Crystal	Space group	Case	Method	Result
Sr4LiSi4N8F	No. 104	300 K	DFT (r2SCAN)	size of cubic forces relative to harmonic forces in per cent for classical thermal motion 13; percent 4-phonon contribution to τ⁻¹ of heat-carrying phonons 6; coherences' conductivity κ_C as a percentage of total lattice thermal conductivity 11
bismuth selenoiodide	No. 62	600 K	r2SCAN+rVV10	size of cubic forces relative to harmonic forces in per cent for classical thermal motion 26; percent 4-phonon contribution to τ⁻¹ of heat-carrying phonons 22; coherences' conductivity κ_C as a percentage of total lattice thermal conductivity 17
MgAgAs-type SnAuSc	-	600 K	DFT (r2SCAN)	size of cubic forces relative to harmonic forces in per cent for classical thermal motion 23; percent 4-phonon contribution to τ⁻¹ of heat-carrying phonons 9; coherences' conductivity κ_C as a percentage of total lattice thermal conductivity 1
Al2Ba3P4	No. 62	600 K	r2SCAN+rVV10	size of cubic forces relative to harmonic forces in per cent for classical thermal motion 28; percent 4-phonon contribution to τ⁻¹ of heat-carrying phonons 9; coherences' conductivity κ_C as a percentage of total lattice thermal conductivity 19
AlNiNd3S7	No. 173	300 K	DFT (r2SCAN)	size of cubic forces relative to harmonic forces in per cent for classical thermal motion 18; percent 4-phonon contribution to τ⁻¹ of heat-carrying phonons 5; coherences' conductivity κ_C as a percentage of total lattice thermal conductivity 11
In2CuAgSe4	No. 82	300 K	r2SCAN+rVV10	size of cubic forces relative to harmonic forces in per cent for classical thermal motion 23; percent 4-phonon contribution to τ⁻¹ of heat-carrying phonons 35; coherences' conductivity κ_C as a percentage of total lattice thermal conductivity 7
FeMg2F6	No. 136	600 K	r2SCAN+U	size of cubic forces relative to harmonic forces in per cent for classical thermal motion 29; percent 4-phonon contribution to τ⁻¹ of heat-carrying phonons 17; coherences' conductivity κ_C as a percentage of total lattice thermal conductivity 19
BaSi7N10	No. 7	600 K	DFT (r2SCAN)	size of cubic forces relative to harmonic forces in per cent for classical thermal motion 16; percent 4-phonon contribution to τ⁻¹ of heat-carrying phonons 10; coherences' conductivity κ_C as a percentage of total lattice thermal conductivity 23
Zn2NI	No. 62	300 K	DFT (r2SCAN)	size of cubic forces relative to harmonic forces in per cent for classical thermal motion 17; percent 4-phonon contribution to τ⁻¹ of heat-carrying phonons 33; coherences' conductivity κ_C as a percentage of total lattice thermal conductivity 16
Fe2CsSe3	No. 63	300 K	r2SCAN+rVV10	size of cubic forces relative to harmonic forces in per cent for classical thermal motion 21; percent 4-phonon contribution to τ⁻¹ of heat-carrying phonons 16; coherences' conductivity κ_C as a percentage of total lattice thermal conductivity 6
V2Ga4O9	No. 165	600 K	r2SCAN+U	size of cubic forces relative to harmonic forces in per cent for classical thermal motion 21; percent 4-phonon contribution to τ⁻¹ of heat-carrying phonons 9; coherences' conductivity κ_C as a percentage of total lattice thermal conductivity 37
BeZn3Te4	No. 215	600 K	r2SCAN+rVV10	size of cubic forces relative to harmonic forces in per cent for classical thermal motion 28; percent 4-phonon contribution to τ⁻¹ of heat-carrying phonons 26; coherences' conductivity κ_C as a percentage of total lattice thermal conductivity 2
Ni7CoSi8	No. 2	600 K	DFT (r2SCAN)	size of cubic forces relative to harmonic forces in per cent for classical thermal motion 24; percent 4-phonon contribution to τ⁻¹ of heat-carrying phonons 5
PdAlCrO6	P42nm	at 600 K	DFT (r2SCAN)	size of cubic forces relative to harmonic forces in per cent for classical thermal motion 17; percent 4-phonon contribution to τ⁻¹ of heat-carrying phonons 5; coherences' conductivity κ_C as a percentage of total lattice thermal conductivity 6
CrHoTeO6	No. 163	300 K	r2SCAN+U	size of cubic forces relative to harmonic forces in per cent for classical thermal motion 13; percent 4-phonon contribution to τ⁻¹ of heat-carrying phonons 4; coherences' conductivity κ_C as a percentage of total lattice thermal conductivity 2
NiCrF6	R-3	at 300 K	r2SCAN+U	size of cubic forces relative to harmonic forces in per cent for classical thermal motion 18; percent 4-phonon contribution to τ⁻¹ of heat-carrying phonons 10; coherences' conductivity κ_C as a percentage of total lattice thermal conductivity 4
AlSrON	No. 29	300 K	DFT (r2SCAN)	size of cubic forces relative to harmonic forces in per cent for classical thermal motion 15; percent 4-phonon contribution to τ⁻¹ of heat-carrying phonons 9; coherences' conductivity κ_C as a percentage of total lattice thermal conductivity 11
RhScSr3O6	No. 167	600 K	DFT (r2SCAN)	size of cubic forces relative to harmonic forces in per cent for classical thermal motion 20; percent 4-phonon contribution to τ⁻¹ of heat-carrying phonons 11; coherences' conductivity κ_C as a percentage of total lattice thermal conductivity 17
SnSrS2	No. 14	300 K	r2SCAN+rVV10	size of cubic forces relative to harmonic forces in per cent for classical thermal motion 23; percent 4-phonon contribution to τ⁻¹ of heat-carrying phonons 6; coherences' conductivity κ_C as a percentage of total lattice thermal conductivity 6
AlPtBiO6	No. 163	600 K	DFT (r2SCAN)	size of cubic forces relative to harmonic forces in per cent for classical thermal motion 20; percent 4-phonon contribution to τ⁻¹ of heat-carrying phonons 5; coherences' conductivity κ_C as a percentage of total lattice thermal conductivity 5
β-zirconium nitride bromide	-	300 K	r2SCAN+rVV10	size of cubic forces relative to harmonic forces in per cent for classical thermal motion 12; percent 4-phonon contribution to τ⁻¹ of heat-carrying phonons 6; coherences' conductivity κ_C as a percentage of total lattice thermal conductivity 1
Mo2CaO4	No. 227	600 K	r2SCAN+U	size of cubic forces relative to harmonic forces in per cent for classical thermal motion 25; percent 4-phonon contribution to τ⁻¹ of heat-carrying phonons 20; coherences' conductivity κ_C as a percentage of total lattice thermal conductivity 9
silicon triboride	No. 74	600 K	DFT (r2SCAN)	size of cubic forces relative to harmonic forces in per cent for classical thermal motion 18; percent 4-phonon contribution to τ⁻¹ of heat-carrying phonons 8; coherences' conductivity κ_C as a percentage of total lattice thermal conductivity 4
vanadium(III) oxychloride	No. 59	600 K	r2SCAN+U+rVV10	size of cubic forces relative to harmonic forces in per cent for classical thermal motion 23; percent 4-phonon contribution to τ⁻¹ of heat-carrying phonons 26; coherences' conductivity κ_C as a percentage of total lattice thermal conductivity 3
ZnBe3O4	I-42m	at 300 K	DFT (r2SCAN)	size of cubic forces relative to harmonic forces in per cent for classical thermal motion 14; percent 4-phonon contribution to τ⁻¹ of heat-carrying phonons 3; coherences' conductivity κ_C as a percentage of total lattice thermal conductivity 1
aluminum fluoride	No. 204	300 K	DFT (r2SCAN)	size of cubic forces relative to harmonic forces in per cent for classical thermal motion 13; percent 4-phonon contribution to τ⁻¹ of heat-carrying phonons 7; coherences' conductivity κ_C as a percentage of total lattice thermal conductivity 7
ZrSi2	Cmcm	at 300 K	DFT (r2SCAN)	size of cubic forces relative to harmonic forces in per cent for classical thermal motion 14; percent 4-phonon contribution to τ⁻¹ of heat-carrying phonons 7; coherences' conductivity κ_C as a percentage of total lattice thermal conductivity 1
15R-zinc sulfide	No. 160	600 K	DFT (r2SCAN)	size of cubic forces relative to harmonic forces in per cent for classical thermal motion 30; percent 4-phonon contribution to τ⁻¹ of heat-carrying phonons 34; coherences' conductivity κ_C as a percentage of total lattice thermal conductivity 3
pyrite-type magnesium ditelluride	-	300 K	r2SCAN+rVV10	size of cubic forces relative to harmonic forces in per cent for classical thermal motion 21; percent 4-phonon contribution to τ⁻¹ of heat-carrying phonons 22; coherences' conductivity κ_C as a percentage of total lattice thermal conductivity 2
CrB-type YSi	Cmcm	at 600 K	DFT (r2SCAN)	size of cubic forces relative to harmonic forces in per cent for classical thermal motion 22; percent 4-phonon contribution to τ⁻¹ of heat-carrying phonons 6; coherences' conductivity κ_C as a percentage of total lattice thermal conductivity 1
BaAl2Si2O8	P21/c	at 600 K	DFT (r2SCAN)	size of cubic forces relative to harmonic forces in per cent for classical thermal motion 19; percent 4-phonon contribution to τ⁻¹ of heat-carrying phonons 14; coherences' conductivity κ_C as a percentage of total lattice thermal conductivity 34
ordered CuIn0.5Ga0.5S2	No. 82	300 K	DFT (r2SCAN)	size of cubic forces relative to harmonic forces in per cent for classical thermal motion 21; percent 4-phonon contribution to τ⁻¹ of heat-carrying phonons 15; coherences' conductivity κ_C as a percentage of total lattice thermal conductivity 2